hafnium substituting for indium near the interface of amorphous HfO₂ on amorphous In₂O₃, 3.0 Å from interface 1 in a-In₂O₃, coordinated by 6 O by HISS (remark: one site in one model; a metastable level in HSE06) => (+2/+1) charge transition level above the VBM of amorphous In₂O₃ 1.12 eV